Computed values

B4 magnesium selenide by r2SCAN+rVV10 → mean Bader charge (Mg) 1.65 e, mean Bader charge (Se) -1.65 e
tetragonal Sc4WRu5 (space group P4/mmm) by r2SCAN meta-GGA → mean Bader charge (Sc) 1.49 e, mean Bader charge (W) 0.77 e, mean Bader charge (Ru) -1.34 e